compound & symmetry & system & method & remark & result \\
\hline
TiNbCo4Ag2 & #115 & neutral cobalt vacancy (next to 4 Ag, 4 Co and 4 Nb), simulation box of 32 atoms & r2SCAN & doubtful & density of electronic states g(E) within roughly 0.4 eV on either side of the Fermi level 0.712 states/eV per atom; spin polarization around the Fermi energy -16.04 %; net spin magnetic moment per cell 3.655 μB; largest on-site spin moment 1.435 μB \\
IrRh2In4 & - & (10-11) film, about 8 Å thick (on the ordered crystal's own axes), with Ga for the outermost In & PBEsol & - & mean nearest-neighbour distance 2.537 Å; distance between the outermost atomic planes 6.060 Å; nearest-neighbour distance from a substitution site to the rest of the slab 2.418 Å \\
Ti2ZnSn & #139 & (100) facet, 8.0 Å thick film & rVV10 & - & density of electronic states g(E) within roughly 0.2 eV on either side of the Fermi level 1.078 states/eV per atom \\
TlCrVI6 & #149 & (11-20) facet, 14.2 Å thick film & TASK & - & largest on-site spin moment 3.864 μB \\
MgBe3Po4 & #215 & - & PBEsol & doubtful & total (electronic + ionic) dielectric constant 10.9 \\
CsO2Cl & #63 & (100) facet, 16.2 Å thick film & HSE06 & - & theoretical lowest direct bandgap 4.197 eV \\
Mg3HfTi2N6 & #12 & (010) facet, 9.2 Å thick film & HSE06 & - & mean nearest-neighbour distance 1.999 Å; film thickness measured between the outermost atomic centers 7.688 Å; separation of the closest pair of atoms 1.931 Å \\
Ti4C3Bi & #166 & (11-20) facet, 6.3 Å thick film & mBEEF & doubtful: it includes the strain energy of another functional's geometry & surface energy 2.24 J m-2 \\
Ca2RhF8 & #12 & (001) facet, 8.5 Å thick film & r²SCAN+D3(BJ) & - & largest on-site spin moment 0.622 μB \\
Ag3O4 (trisilver tetroxide) & #14 & (010) facet, 13.8 Å thick film & PBEsol & - & density of electronic states g(E) within roughly 0.2 eV on either side of the Fermi level 0.579 states/eV per atom \\
Ru2NiCuAl4 & #8 & platinum replacing nickel, 1-in-4 replacement & PBEsol & - & substitutional energy -0.75 eV \\
KScRu2O6 & #44 & - & PBEsol & - & density of electronic states g(E) within roughly 0.2 eV on either side of the Fermi level 0.777 states/eV per atom; largest on-site spin moment 0.000 μB; spin polarization around the Fermi energy 25.10 % \\
Ag2AlTe3 & Cc & (010) surface, 13.3 Å film & PBEsol & - & density of electronic states g(E) within roughly 0.2 eV on either side of the Fermi level 0.659 states/eV per atom \\
BaNi3 & R-3m & (11-20) surface, 10.2 Å film & PBEsol & - & surface energy 1.33 J m-2 \\
ScZrP2 & #166 & - & r2SCAN & - & unit-cell parameter a 3.739 Å; length of lattice vector c 18.41 Å \\
La5Ru2Au & #69 & neutral gold vacancy, simulation box of 32 atoms & HSE06 & - & density of electronic states g(E) within roughly 0.4 eV on either side of the Fermi level 0.742 states/eV per atom \\